{"compound": "chd adsorbed on Ru(0001) precovered with 2.5 acac per nm²", "system": "1.59 nm² cell, acac: acetylacetonate, chd: 1,3-cyclohexadiene", "method": "optB88-vdW//rev-vdW-DF2", "remark": "the same calculation in rev-vdW-DF2 missed its lab check on clean surfaces; the clean surface's cell may differ in width", "ΔE_ads relative to the clean surface (positive = weaker adsorption) [eV]": 0.88}